r2SCAN predicts that VRh (space group Cmmm) has a one-dimensional r.m.s. amplitude of vibration of vanadium atoms at 298 K of 0.068 Å and a one-dimensional r.m.s. amplitude of vibration of rhodium atoms at 298 K of 0.061 Å.